Relaxed structures from a DFT study of As at the Σ19 (116)[1-10] symmetric tilt grain boundary in bcc Mo

They can include metastable forms and reference structures, such as a clean host or a free molecule. Learned potentials proposed many of the starting structures, and made any amorphous part.

A periodic cell (AsMo107), relaxed in r2SCAN with the first 14 atoms held:
108
Lattice="4.4559 6.867 0 -4.4559 6.867 0 0 0 28.1963" pbc="T T T"
Mo 1.114 2.808 0.49
Mo -1.114 4.983 0.503
Mo 1.114 9.675 0.49
Mo -1.114 11.85 0.503
Mo -3.342 7.111 1.03
Mo 1.114 7.111 1.03
Mo -1.114 2.448 1.872
Mo -1.114 9.315 1.872
Mo -1.114 6.894 26.593
Mo 3.342 6.894 26.593
Mo 1.114 4.845 27.133
Mo 1.114 11.712 27.133
Mo -1.114 2.544 27.307
Mo -1.114 9.411 27.307
Mo 1.115 4.704 2.207
Mo 1.114 11.571 2.207
Mo -1.114 6.81 2.65
Mo 3.342 6.81 2.649
Mo 1.114 2.088 3.327
Mo 1.114 8.955 3.327
Mo -1.114 4.3 3.746
Mo -1.114 11.167 3.747
Mo -3.343 6.456 4.238
Mo 1.114 6.456 4.238
Mo -1.114 1.747 4.817
Mo -1.114 8.615 4.818
Mo 1.115 3.933 5.294
Mo 1.114 10.8 5.294
Mo -1.113 6.106 5.78
Mo 3.342 6.104 5.785
Mo -3.341 8.263 6.329
Mo 1.113 8.263 6.329
Mo -1.114 3.572 6.833
Mo -1.113 10.438 6.837
Mo -3.343 5.744 7.329
Mo 1.115 5.744 7.33
Mo -1.114 7.897 7.88
Mo 3.342 7.901 7.878
Mo 1.117 3.211 8.368
Mo 1.111 10.078 8.368
Mo -1.114 5.381 8.862
Mo 3.342 5.382 8.884
Mo -3.339 7.551 9.396
Mo 1.113 7.551 9.397
Mo -1.113 2.854 9.916
Mo -1.113 9.721 9.926
Mo 1.118 5.054 10.367
Mo 1.111 11.921 10.368
Mo -1.113 7.196 10.97
Mo 3.343 7.19 10.968
Mo 1.111 2.467 11.45
Mo 1.119 9.335 11.451
Mo -1.113 4.707 11.845
Mo -1.114 11.571 11.906
Mo -3.332 6.872 12.515
Mo 1.105 6.871 12.516
Mo -1.114 2.036 13.03
Mo -1.114 8.92 13.058
Mo 1.128 4.351 13.254
Mo 1.101 11.219 13.254
Mo 1.1 1.889 14.613
Mo -1.113 4.054 14.58
Mo 1.13 8.756 14.613
As -1.114 11.004 14.611
Mo -1.114 6.633 15.087
Mo 3.342 6.678 15.073
Mo 1.1 4.392 15.956
Mo 1.127 11.257 15.957
Mo -1.114 9.033 16.248
Mo -1.114 2.165 16.297
Mo -3.332 6.927 16.715
Mo 1.102 6.927 16.715
Mo -1.115 11.644 17.333
Mo -1.115 4.788 17.402
Mo 1.108 2.562 17.823
Mo 1.119 9.428 17.823
Mo -1.115 7.272 18.301
Mo 3.342 7.275 18.302
Mo 1.118 5.126 18.882
Mo 1.109 11.993 18.883
Mo -1.114 2.939 19.362
Mo -1.114 9.803 19.358
Mo -3.342 7.63 19.843
Mo 1.114 7.629 19.844
Mo -1.114 5.476 20.396
Mo 3.342 5.471 20.366
Mo 1.117 3.307 20.899
Mo 1.11 10.174 20.899
Mo -1.114 7.997 21.386
Mo 3.341 7.997 21.388
Mo -3.343 5.845 21.944
Mo 1.115 5.845 21.944
Mo -1.114 3.67 22.433
Mo -1.114 10.537 22.43
Mo -3.341 8.363 22.926
Mo 1.114 8.363 22.927
Mo -1.113 6.197 23.466
Mo 3.342 6.195 23.456
Mo 1.115 4.036 23.986
Mo 1.114 10.904 23.987
Mo -1.114 1.833 24.419
Mo -1.114 8.701 24.418
Mo -3.341 6.56 25.039
Mo 1.114 6.559 25.039
Mo -1.113 4.423 25.514
Mo -1.113 11.291 25.515
Mo 1.114 2.183 25.921
Mo 1.114 9.048 25.922

A periodic cell (AsMo108), relaxed in r2SCAN with the first 14 atoms held:
109
Lattice="4.4559 6.867 0 -4.4559 6.867 0 0 0 28.1963" pbc="T T T"
Mo 1.114 2.808 0.49
Mo -1.114 4.983 0.503
Mo 1.114 9.675 0.49
Mo -1.114 11.85 0.503
Mo -3.342 7.111 1.03
Mo 1.114 7.111 1.03
Mo -1.114 2.448 1.872
Mo -1.114 9.315 1.872
Mo -1.114 6.894 26.593
Mo 3.342 6.894 26.593
Mo 1.114 4.845 27.133
Mo 1.114 11.712 27.133
Mo -1.114 2.544 27.307
Mo -1.114 9.411 27.307
Mo 1.115 4.705 2.188
Mo 1.115 11.572 2.187
Mo -1.114 6.81 2.619
Mo 3.343 6.809 2.621
Mo 1.115 2.088 3.303
Mo 1.115 8.954 3.303
Mo -1.114 4.306 3.716
Mo -1.112 11.174 3.717
Mo -3.341 6.459 4.204
Mo 1.115 6.458 4.203
Mo -1.112 1.75 4.783
Mo -1.112 8.617 4.78
Mo 1.118 3.937 5.251
Mo 1.116 10.804 5.251
Mo -1.111 6.109 5.73
Mo 3.344 6.109 5.731
Mo -3.339 8.265 6.278
Mo 1.117 8.266 6.277
Mo -1.109 3.572 6.773
Mo -1.111 10.442 6.778
Mo -3.339 5.744 7.271
Mo 1.116 5.746 7.271
Mo -1.112 7.905 7.806
Mo 3.347 7.903 7.81
Mo 1.119 3.216 8.305
Mo 1.116 10.083 8.305
Mo -1.111 5.383 8.793
Mo 3.346 5.393 8.796
Mo -3.337 7.56 9.313
Mo 1.115 7.561 9.305
Mo -1.109 2.849 9.834
Mo -1.105 9.732 9.851
Mo 1.12 5.034 10.285
Mo 1.125 11.909 10.29
Mo -1.103 7.205 10.851
Mo 3.348 7.199 10.871
Mo 1.126 2.474 11.364
Mo 1.117 9.348 11.372
Mo -1.118 4.68 11.79
Mo -1.098 11.579 11.805
Mo 1.031 6.88 12.305
Mo -3.239 6.874 12.379
Mo -1.084 2.029 12.928
Mo -1.102 8.961 12.98
Mo 1.071 4.329 13.193
Mo 1.146 11.204 13.216
Mo 1.156 1.942 14.616
Mo -1.125 3.955 14.614
As 1.934 6.368 14.616
Mo 1.049 8.798 14.626
Mo -1.121 10.956 14.622
Mo -0.017 13.405 14.635
Mo -1.217 6.551 15.076
Mo 1.06 4.351 16.044
Mo 1.141 11.198 16.039
Mo -1.088 2.048 16.331
Mo -1.11 9.008 16.316
Mo -3.25 6.891 16.877
Mo 1.037 6.903 16.938
Mo -1.107 11.623 17.449
Mo -1.123 4.708 17.46
Mo 1.111 2.526 17.898
Mo 1.118 9.392 17.891
Mo -1.11 7.248 18.39
Mo 3.345 7.242 18.391
Mo 1.115 5.08 18.969
Mo 1.122 11.946 18.972
Mo -1.113 2.897 19.424
Mo -1.11 9.782 19.41
Mo -3.339 7.611 19.943
Mo 1.109 7.61 19.944
Mo -1.113 5.441 20.449
Mo 3.342 5.45 20.452
Mo 1.116 3.284 20.959
Mo 1.112 10.148 20.96
Mo -1.116 7.97 21.441
Mo 3.344 7.971 21.441
Mo -3.343 5.821 22
Mo 1.116 5.824 21.998
Mo -1.112 3.646 22.479
Mo -1.114 10.514 22.475
Mo -3.341 8.346 22.978
Mo 1.114 8.347 22.978
Mo -1.113 6.181 23.5
Mo 3.343 6.182 23.501
Mo 1.115 4.024 24.021
Mo 1.115 10.891 24.021
Mo -1.113 1.82 24.446
Mo -1.113 8.687 24.447
Mo 1.114 6.55 25.069
Mo -3.341 6.551 25.068
Mo -1.113 4.417 25.535
Mo -1.113 11.284 25.534
Mo 1.115 2.176 25.946
Mo 1.114 9.042 25.946

A periodic cell (AsMo107), relaxed in r2SCAN with the first 14 atoms held:
108
Lattice="4.4559 6.867 0 -4.4559 6.867 0 0 0 28.1963" pbc="T T T"
Mo 1.114 2.808 0.49
Mo -1.114 4.983 0.503
Mo 1.114 9.675 0.49
Mo -1.114 11.85 0.503
Mo -3.342 7.111 1.03
Mo 1.114 7.111 1.03
Mo -1.114 2.448 1.872
Mo -1.114 9.315 1.872
Mo -1.114 6.894 26.593
Mo 3.342 6.894 26.593
Mo 1.114 4.845 27.133
Mo 1.114 11.712 27.133
Mo -1.114 2.544 27.307
Mo -1.114 9.411 27.307
Mo 1.115 4.686 2.208
Mo 1.114 11.552 2.208
Mo -1.114 6.789 2.641
Mo 3.342 6.789 2.641
Mo 1.114 2.053 3.322
Mo 1.114 8.917 3.32
Mo -1.114 4.264 3.743
Mo -1.114 11.13 3.743
Mo -3.342 6.411 4.233
Mo 1.114 6.408 4.242
Mo -1.113 8.557 4.811
Mo 3.342 8.557 4.81
Mo 1.115 3.87 5.29
Mo 1.115 10.738 5.288
Mo -1.111 6.037 5.769
Mo 3.34 6.037 5.77
Mo -3.341 8.181 6.328
Mo 1.115 8.182 6.326
Mo -1.11 3.486 6.821
Mo -1.117 10.353 6.822
Mo 1.114 5.645 7.347
Mo -3.341 5.65 7.316
Mo -1.114 7.795 7.872
Mo 3.343 7.795 7.872
Mo 1.115 3.099 8.359
Mo 1.114 9.968 8.354
Mo -1.11 5.281 8.838
Mo 3.339 5.281 8.839
Mo -3.341 7.42 9.4
Mo 1.115 7.425 9.397
Mo -1.118 2.708 9.893
Mo -1.108 9.575 9.893
Mo 1.115 11.798 10.319
Mo 1.115 4.916 10.39
Mo -1.121 7.052 10.982
Mo 3.352 7.053 10.983
Mo 1.115 9.16 11.413
Mo 1.115 2.286 11.458
Mo -1.125 4.513 11.778
Mo -1.101 11.382 11.779
Mo -3.342 6.729 12.58
Mo 1.114 6.786 12.581
Mo -1.129 1.95 13.079
As 1.114 4.225 13.125
Mo -1.099 8.816 13.079
Mo 1.114 11.021 13.153
Mo -1.096 4.263 14.486
Mo -1.131 11.128 14.487
Mo 1.114 1.995 14.628
Mo 1.114 8.86 14.648
Mo -1.132 6.787 15.192
Mo 3.359 6.787 15.19
Mo 1.114 4.593 15.831
Mo 1.113 11.453 15.904
Mo -1.118 2.353 16.266
Mo -1.11 9.219 16.267
Mo -3.343 7.084 16.731
Mo 1.114 7.082 16.732
Mo -1.112 4.934 17.363
Mo -1.117 11.8 17.363
Mo 1.114 2.727 17.793
Mo 1.113 9.59 17.807
Mo -1.116 7.42 18.318
Mo 3.342 7.42 18.317
Mo 1.114 5.244 18.842
Mo -3.342 5.244 18.868
Mo -1.111 3.063 19.352
Mo -1.116 9.93 19.353
Mo -3.342 7.745 19.841
Mo 1.114 7.749 19.842
Mo -1.112 5.584 20.388
Mo 3.34 5.583 20.388
Mo 1.114 3.407 20.886
Mo 1.115 10.273 20.89
Mo -1.114 8.094 21.392
Mo 3.343 8.094 21.391
Mo -3.342 5.93 21.939
Mo 1.114 5.929 21.933
Mo -1.114 3.75 22.428
Mo -1.114 10.616 22.428
Mo -3.341 8.436 22.922
Mo 1.115 8.435 22.923
Mo -1.112 6.26 23.464
Mo 3.342 6.259 23.464
Mo 1.114 4.091 23.98
Mo 1.115 10.957 23.981
Mo -1.113 1.883 24.417
Mo -1.114 8.75 24.417
Mo -3.342 6.594 25.038
Mo 1.115 6.594 25.038
Mo -1.113 4.454 25.516
Mo -1.113 11.321 25.516
Mo 1.114 2.211 25.918
Mo 1.114 9.077 25.919

A periodic cell (AsMo108), relaxed in r2SCAN with the first 14 atoms held:
109
Lattice="4.4559 6.867 0 -4.4559 6.867 0 0 0 28.1963" pbc="T T T"
Mo 1.114 2.808 0.49
Mo -1.114 4.983 0.503
Mo 1.114 9.675 0.49
Mo -1.114 11.85 0.503
Mo -3.342 7.111 1.03
Mo 1.114 7.111 1.03
Mo -1.114 2.448 1.872
Mo -1.114 9.315 1.872
Mo -1.114 6.894 26.593
Mo 3.342 6.894 26.593
Mo 1.114 4.845 27.133
Mo 1.114 11.712 27.133
Mo -1.114 2.544 27.307
Mo -1.114 9.411 27.307
Mo 1.121 4.688 2.186
Mo 1.121 11.555 2.186
Mo -1.106 6.787 2.611
Mo 3.35 6.787 2.615
Mo 1.124 2.047 3.293
Mo 1.123 8.914 3.293
Mo -1.102 4.264 3.712
Mo -1.101 11.134 3.711
Mo -3.327 6.409 4.198
Mo 1.128 6.409 4.197
Mo -1.095 8.555 4.766
Mo 3.359 8.554 4.77
Mo 1.134 3.869 5.24
Mo 1.133 10.736 5.242
Mo -1.092 6.035 5.718
Mo 3.364 6.036 5.721
Mo -3.318 8.179 6.266
Mo 1.139 8.179 6.269
Mo -1.089 3.483 6.762
Mo -1.087 10.349 6.76
Mo -3.316 5.649 7.256
Mo 1.145 5.647 7.258
Mo -1.081 7.792 7.782
Mo 3.374 7.796 7.793
Mo 1.141 3.091 8.285
Mo 1.152 9.957 8.291
Mo -1.076 5.266 8.76
Mo 3.378 5.266 8.762
Mo -3.302 7.427 9.306
Mo 1.157 7.424 9.314
Mo -1.078 2.72 9.825
Mo -1.074 9.549 9.798
Mo 1.163 11.776 10.246
Mo 1.141 4.905 10.256
Mo -1.032 7.055 10.846
Mo 3.382 7.066 10.8
Mo 1.149 2.313 11.357
Mo 1.158 9.176 11.387
Mo -1.07 4.524 11.73
Mo -1.104 11.258 11.662
Mo -3.046 6.777 12.385
Mo 1.086 6.736 12.457
Mo -1.084 2.012 13.04
Mo -1.08 8.798 13.108
Mo 1.116 4.169 13.162
As 3.572 6.291 13.241
Mo 1.118 11.076 13.151
Mo -1.141 4.23 14.547
Mo -1.141 10.992 14.608
Mo 1.087 1.984 14.705
Mo 1.094 8.863 14.677
Mo -1.146 6.742 15.242
Mo 3.22 6.772 15.557
Mo 1.062 4.52 15.984
Mo 1.083 11.402 15.984
Mo -1.152 9.14 16.345
Mo -1.157 2.344 16.362
Mo -3.379 7.046 16.849
Mo 1.042 7.049 16.865
Mo -1.156 4.895 17.444
Mo -1.159 11.735 17.478
Mo 1.07 2.681 17.892
Mo 1.074 9.554 17.886
Mo -1.161 7.38 18.4
Mo 3.3 7.4 18.461
Mo -3.382 5.217 18.953
Mo 1.076 5.211 18.954
Mo -1.149 3.037 19.431
Mo -1.149 9.895 19.426
Mo -3.374 7.72 19.925
Mo 1.078 7.72 19.927
Mo -1.146 5.558 20.458
Mo 3.312 5.554 20.463
Mo 1.084 3.38 20.96
Mo 1.085 10.248 20.958
Mo -1.143 8.07 21.452
Mo 3.313 8.073 21.466
Mo -3.367 5.911 21.998
Mo 1.088 5.91 21.998
Mo -1.136 3.731 22.482
Mo -1.136 10.597 22.483
Mo -3.361 8.419 22.972
Mo 1.092 8.419 22.973
Mo -1.131 6.246 23.506
Mo 3.325 6.244 23.506
Mo 1.099 4.079 24.02
Mo 1.099 10.947 24.019
Mo -1.128 8.738 24.449
Mo -1.129 1.871 24.452
Mo -3.352 6.587 25.07
Mo 1.103 6.587 25.07
Mo -1.122 4.449 25.54
Mo -1.123 11.314 25.541
Mo 1.107 2.204 25.943
Mo 1.108 9.071 25.942

A periodic cell (AsMo107), relaxed in r2SCAN with the first 14 atoms held:
108
Lattice="4.4559 6.867 0 -4.4559 6.867 0 0 0 28.1963" pbc="T T T"
Mo 1.114 2.808 0.49
Mo -1.114 4.983 0.503
Mo 1.114 9.675 0.49
Mo -1.114 11.85 0.503
Mo -3.342 7.111 1.03
Mo 1.114 7.111 1.03
Mo -1.114 2.448 1.872
Mo -1.114 9.315 1.872
Mo -1.114 6.894 26.593
Mo 3.342 6.894 26.593
Mo 1.114 4.845 27.133
Mo 1.114 11.712 27.133
Mo -1.114 2.544 27.307
Mo -1.114 9.411 27.307
Mo 1.114 4.718 2.199
Mo 1.114 11.585 2.2
Mo -1.114 6.827 2.646
Mo 3.341 6.827 2.642
Mo 1.114 2.116 3.325
Mo 1.115 8.984 3.325
Mo -1.114 4.332 3.741
Mo -1.114 11.2 3.74
Mo -3.343 6.494 4.233
Mo 1.114 6.495 4.233
Mo -1.114 1.795 4.816
Mo -1.114 8.662 4.815
Mo 1.114 3.985 5.286
Mo 1.115 10.852 5.286
Mo -1.114 6.159 5.773
Mo 3.342 6.161 5.775
Mo -3.34 8.326 6.322
Mo 1.112 8.326 6.322
Mo -1.114 3.637 6.837
Mo -1.114 10.509 6.833
Mo -3.341 5.821 7.321
Mo 1.113 5.821 7.321
Mo -1.114 7.977 7.859
Mo 3.342 7.984 7.87
Mo 1.12 3.302 8.359
Mo 1.109 10.169 8.359
Mo -1.113 5.463 8.848
Mo 3.342 5.48 8.862
Mo -3.343 7.657 9.383
Mo 1.116 7.658 9.383
Mo -1.114 2.953 9.944
Mo -1.114 9.852 9.913
Mo 1.114 5.141 10.355
Mo 1.113 12.008 10.355
Mo -1.114 7.305 10.891
Mo 3.342 7.291 10.927
Mo 1.143 2.607 11.452
Mo 1.087 9.474 11.452
Mo -1.114 4.819 11.866
Mo -1.113 11.77 11.919
Mo -3.32 6.971 12.476
Mo 1.091 6.972 12.475
Mo -1.115 2.047 13.01
Mo 1.069 4.514 13.26
As -1.114 8.254 13.33
Mo 1.161 11.38 13.259
Mo -1.114 10.59 14.406
Mo -1.113 3.93 14.61
Mo 1.161 8.673 14.65
Mo 1.069 1.805 14.65
Mo 3.342 6.415 15.037
Mo -1.113 6.421 15.232
Mo 1.151 4.25 15.952
Mo 1.077 11.117 15.952
Mo -1.113 2.018 16.297
Mo -1.114 8.885 16.348
Mo -3.363 6.777 16.734
Mo 1.134 6.778 16.735
Mo -1.114 11.51 17.34
Mo -1.115 4.649 17.414
Mo 1.111 2.445 17.847
Mo 1.116 9.312 17.847
Mo -1.114 7.16 18.338
Mo 3.342 7.157 18.307
Mo 1.12 5.01 18.89
Mo 1.109 11.877 18.89
Mo -1.113 2.833 19.37
Mo -1.114 9.702 19.365
Mo -3.343 7.533 19.861
Mo 1.116 7.532 19.862
Mo -1.114 5.385 20.408
Mo 3.342 5.383 20.39
Mo 1.115 3.223 20.914
Mo 1.113 10.09 20.913
Mo -1.114 7.922 21.405
Mo 3.342 7.919 21.402
Mo -3.342 5.775 21.951
Mo 1.115 5.775 21.951
Mo -1.114 3.605 22.443
Mo -1.114 10.472 22.44
Mo -3.342 8.304 22.938
Mo 1.114 8.304 22.938
Mo -1.114 6.145 23.47
Mo 3.342 6.144 23.466
Mo 1.114 3.992 23.994
Mo 1.114 10.858 23.994
Mo -1.114 1.791 24.427
Mo -1.114 8.659 24.427
Mo -3.342 6.529 25.04
Mo 1.115 6.529 25.04
Mo -1.114 4.4 25.517
Mo -1.113 11.268 25.517
Mo 1.115 2.159 25.928
Mo 1.114 9.025 25.927

A periodic cell (AsMo107), relaxed in r2SCAN with the first 14 atoms held:
108
Lattice="4.4559 6.867 0 -4.4559 6.867 0 0 0 28.1963" pbc="T T T"
Mo 1.114 2.808 0.49
Mo -1.114 4.983 0.503
Mo 1.114 9.675 0.49
Mo -1.114 11.85 0.503
Mo -3.342 7.111 1.03
Mo 1.114 7.111 1.03
Mo -1.114 2.448 1.872
Mo -1.114 9.315 1.872
Mo -1.114 6.894 26.593
Mo 3.342 6.894 26.593
Mo 1.114 4.845 27.133
Mo 1.114 11.712 27.133
Mo -1.114 2.544 27.307
Mo -1.114 9.411 27.307
Mo 1.114 4.697 2.199
Mo 1.115 11.564 2.2
Mo -1.114 6.801 2.638
Mo 3.342 6.8 2.635
Mo 1.115 2.071 3.315
Mo 1.114 8.937 3.314
Mo -1.114 4.285 3.733
Mo -1.114 11.152 3.734
Mo -3.341 6.436 4.225
Mo 1.114 6.435 4.225
Mo -1.113 1.722 4.801
Mo -1.112 8.588 4.8
Mo 1.116 3.905 5.275
Mo 1.115 10.772 5.275
Mo -1.113 6.075 5.758
Mo 3.342 6.075 5.755
Mo -3.34 8.224 6.308
Mo 1.115 8.224 6.308
Mo -1.113 3.531 6.804
Mo -1.113 10.396 6.808
Mo -3.341 5.701 7.303
Mo 1.115 5.7 7.303
Mo 3.343 7.852 7.848
Mo -1.112 7.849 7.852
Mo 1.115 3.155 8.339
Mo 1.116 10.022 8.34
Mo -1.113 5.33 8.826
Mo 3.343 5.331 8.815
Mo -3.339 7.493 9.368
Mo 1.116 7.492 9.368
Mo -1.112 2.786 9.876
Mo -1.112 9.648 9.89
Mo 1.115 4.991 10.319
Mo 1.118 11.857 10.318
Mo 3.345 7.124 10.924
Mo -1.111 7.123 10.969
Mo 1.122 2.376 11.412
Mo 1.111 9.243 11.413
Mo -1.111 4.627 11.792
Mo -1.112 11.48 11.773
Mo -3.326 6.793 12.508
Mo 1.106 6.793 12.511
Mo -1.112 2.038 12.992
Mo -1.112 8.915 13.078
Mo 1.118 4.238 13.179
Mo 1.114 11.106 13.178
Mo 1.139 1.959 14.626
Mo -1.113 4.163 14.566
Mo 1.092 8.828 14.627
Mo -1.113 11.205 14.603
As 3.341 6.935 14.79
Mo -1.114 6.694 15.149
Mo 1.084 4.476 15.991
Mo 1.146 11.343 15.991
Mo -1.113 9.141 16.247
Mo -1.113 2.219 16.301
Mo -3.33 6.989 16.773
Mo 1.102 6.99 16.771
Mo -1.114 4.83 17.418
Mo -1.114 11.692 17.457
Mo 1.113 2.609 17.836
Mo 1.115 9.476 17.837
Mo -1.114 7.327 18.307
Mo 3.342 7.32 18.36
Mo -3.337 5.171 18.918
Mo 1.11 5.171 18.918
Mo -1.113 2.982 19.38
Mo -1.114 9.852 19.365
Mo -3.34 7.678 19.885
Mo 1.113 7.678 19.885
Mo -1.114 5.513 20.408
Mo 3.342 5.511 20.431
Mo 1.114 3.341 20.92
Mo 1.115 10.207 20.92
Mo -1.114 8.026 21.401
Mo 3.342 8.028 21.405
Mo -3.343 5.874 21.966
Mo 1.115 5.874 21.965
Mo -1.113 3.696 22.448
Mo -1.114 10.562 22.444
Mo -3.341 8.39 22.947
Mo 1.113 8.39 22.947
Mo -1.113 6.221 23.477
Mo 3.343 6.221 23.481
Mo 1.114 4.057 23.998
Mo 1.114 10.924 23.998
Mo -1.114 1.85 24.427
Mo -1.114 8.717 24.428
Mo -3.341 6.572 25.051
Mo 1.114 6.572 25.051
Mo -1.113 4.433 25.524
Mo -1.113 11.301 25.522
Mo 1.115 2.192 25.931
Mo 1.115 9.059 25.932

A slab (AsMo107), relaxed in r2SCAN with the first 14 atoms held:
108
Lattice="4.4559 6.867 0 -4.4559 6.867 0 0 0 39.98" pbc="T T F"
Mo -1.113 6.954 18.646
Mo 3.343 6.954 18.646
Mo 1.115 4.88 19.193
Mo 1.115 11.747 19.193
Mo -1.113 2.616 19.312
Mo -1.113 9.483 19.312
Mo 1.115 2.745 20.704
Mo -1.113 4.949 20.741
Mo 1.115 9.612 20.704
Mo -1.113 11.816 20.741
Mo -3.341 7.062 21.288
Mo 1.115 7.062 21.288
Mo -1.113 2.389 22.086
Mo -1.113 9.256 22.086
Mo -1.113 4.162 6.522
As -1.112 11.011 6.502
Mo 1.13 1.96 6.994
Mo 1.1 8.827 6.994
Mo -1.113 6.537 7.446
Mo 3.343 6.595 7.449
Mo 1.068 4.422 7.818
Mo 1.163 11.289 7.818
Mo -1.113 2.315 8.276
Mo -1.113 9.114 8.324
Mo -3.356 7.015 8.811
Mo 1.131 7.015 8.811
Mo -1.113 11.703 9.313
Mo -1.113 4.865 9.41
Mo 1.108 2.676 9.905
Mo 1.122 9.543 9.905
Mo -1.113 7.355 10.412
Mo 3.343 7.368 10.412
Mo -3.351 5.188 10.891
Mo 1.125 5.188 10.891
Mo -1.113 3.009 11.397
Mo -1.113 9.877 11.389
Mo -3.341 7.705 11.909
Mo 1.116 7.705 11.909
Mo -1.113 5.544 12.445
Mo 3.343 5.543 12.408
Mo 1.115 3.387 12.956
Mo 1.115 10.254 12.956
Mo -1.113 8.079 13.436
Mo 3.343 8.077 13.447
Mo -3.342 5.919 13.983
Mo 1.117 5.919 13.983
Mo -1.113 3.742 14.469
Mo -1.113 10.611 14.468
Mo -3.34 8.43 14.962
Mo 1.115 8.431 14.962
Mo -1.113 6.265 15.512
Mo 3.343 6.263 15.504
Mo 1.115 4.112 16.025
Mo 1.115 10.979 16.025
Mo -1.113 8.769 16.447
Mo -1.113 1.899 16.452
Mo -3.341 6.627 17.092
Mo 1.115 6.627 17.092
Mo -1.113 4.501 17.546
Mo -1.113 11.368 17.545
Mo 1.115 2.259 17.934
Mo 1.115 9.125 17.934
Mo 1.115 4.636 22.433
Mo 1.115 11.503 22.433
Mo -1.113 6.748 22.876
Mo 3.343 6.748 22.875
Mo 1.115 2.021 23.544
Mo 1.115 8.887 23.544
Mo -1.113 4.237 23.961
Mo -1.113 11.103 23.96
Mo -3.341 6.386 24.46
Mo 1.115 6.386 24.46
Mo -1.113 8.545 25.034
Mo 3.343 8.545 25.034
Mo 1.115 3.863 25.513
Mo 1.115 10.73 25.513
Mo -1.113 6.034 26.004
Mo 3.343 6.034 26.004
Mo -3.341 8.192 26.546
Mo 1.115 8.192 26.546
Mo -1.113 3.504 27.029
Mo -1.113 10.371 27.028
Mo -3.341 5.666 27.539
Mo 1.115 5.666 27.539
Mo -1.113 7.825 28.076
Mo 3.343 7.825 28.076
Mo 1.115 3.127 28.585
Mo 1.115 9.993 28.585
Mo -1.113 5.305 29.097
Mo 3.343 5.305 29.097
Mo -3.341 7.476 29.575
Mo 1.115 7.476 29.575
Mo -1.113 2.788 30.085
Mo -1.113 9.655 30.085
Mo 1.115 4.956 30.584
Mo 1.115 11.823 30.584
Mo -1.113 7.115 31.167
Mo 3.343 7.115 31.167
Mo 1.115 2.427 31.706
Mo 1.115 9.294 31.706
Mo -1.113 4.547 32.185
Mo -1.113 11.414 32.185
Mo -3.341 6.635 32.557
Mo 1.115 6.635 32.557
Mo -1.113 2.051 32.983
Mo -1.113 8.918 32.983
Mo 1.115 4.289 33.481
Mo 1.115 11.156 33.481

A slab (AsMo108), relaxed in r2SCAN with the first 14 atoms held:
109
Lattice="4.4559 6.867 0 -4.4559 6.867 0 0 0 39.98" pbc="T T F"
Mo -1.113 6.954 18.646
Mo 3.343 6.954 18.646
Mo 1.115 4.88 19.193
Mo 1.115 11.747 19.193
Mo -1.113 2.616 19.312
Mo -1.113 9.483 19.312
Mo 1.115 2.745 20.704
Mo -1.113 4.949 20.741
Mo 1.115 9.612 20.704
Mo -1.113 11.816 20.741
Mo -3.341 7.062 21.288
Mo 1.115 7.062 21.288
Mo -1.113 2.389 22.086
Mo -1.113 9.256 22.086
Mo -1.113 4.176 6.5
Mo -1.113 11.043 6.5
Mo 1.115 1.932 6.998
Mo 1.115 8.799 6.998
Mo -1.113 6.521 7.423
Mo 3.343 6.521 7.423
Mo 1.115 4.432 7.795
Mo 1.115 11.299 7.795
Mo -1.113 2.313 8.275
Mo -1.113 9.18 8.275
Mo -3.341 7.001 8.815
Mo 1.115 7.001 8.815
Mo -1.113 4.841 9.396
Mo -1.113 11.708 9.396
Mo 1.115 2.673 9.896
Mo 1.115 9.54 9.896
Mo -1.113 7.361 10.405
Mo 3.343 7.361 10.406
Mo -3.341 5.189 10.884
Mo 1.115 5.189 10.884
Mo -1.113 3.01 11.395
Mo -1.113 9.877 11.395
Mo -3.341 7.709 11.907
Mo 1.115 7.709 11.907
Mo -1.113 5.548 12.44
Mo 3.343 5.548 12.44
Mo 1.115 3.386 12.953
Mo 1.115 10.253 12.953
Mo -1.113 8.075 13.436
Mo 3.343 8.075 13.436
Mo -3.341 5.917 13.974
Mo 1.115 5.917 13.974
Mo -1.113 3.743 14.469
Mo -1.113 10.61 14.469
Mo -3.341 8.43 14.959
Mo 1.115 8.431 14.958
Mo -1.113 6.265 15.511
Mo 3.343 6.265 15.511
Mo 1.115 4.111 16.023
Mo 1.115 10.978 16.023
Mo -1.113 1.9 16.448
Mo -1.113 8.767 16.448
Mo -3.341 6.627 17.088
Mo 1.115 6.627 17.087
Mo -1.113 4.501 17.547
Mo -1.113 11.368 17.547
Mo 1.115 2.259 17.933
Mo 1.115 9.126 17.933
Mo 1.115 4.636 22.433
Mo 1.115 11.505 22.433
Mo -1.112 6.749 22.876
Mo 3.343 6.749 22.876
Mo 1.115 2.022 23.544
Mo 1.115 8.889 23.542
Mo -1.113 4.237 23.961
Mo -1.113 11.104 23.961
Mo -3.341 6.388 24.461
Mo 1.115 6.387 24.462
Mo -1.114 8.547 25.034
Mo 3.344 8.547 25.034
Mo 1.115 3.865 25.512
Mo 1.115 10.732 25.511
Mo -1.114 6.038 26.002
Mo 3.344 6.038 26.002
Mo -3.341 8.197 26.546
Mo 1.115 8.195 26.536
Mo -1.114 3.511 27.03
Mo -1.112 10.378 27.03
Mo -3.341 5.673 27.538
Mo 1.115 5.67 27.543
Mo -1.115 7.825 28.078
Mo 3.345 7.825 28.078
Mo 1.115 3.125 28.597
Mo 1.115 9.998 28.576
Mo -1.112 5.301 29.095
Mo 3.342 5.301 29.095
Mo -3.341 7.457 29.598
Mo 1.115 7.475 29.562
Mo -1.121 2.784 30.093
Mo -1.104 9.651 30.093
Mo 1.115 4.98 30.604
Mo 1.115 11.813 30.578
Mo -1.116 7.114 31.166
Mo 3.347 7.114 31.166
Mo 1.115 2.443 31.678
Mo 1.115 9.291 31.663
Mo -1.113 4.567 32.162
Mo -1.112 11.434 32.162
Mo 1.115 6.736 32.546
Mo -3.341 6.652 32.647
Mo -1.104 2.135 33.049
Mo -1.121 9.002 33.049
Mo 1.115 4.235 33.471
Mo 1.115 11.039 33.477
As 1.115 1.726 34.349
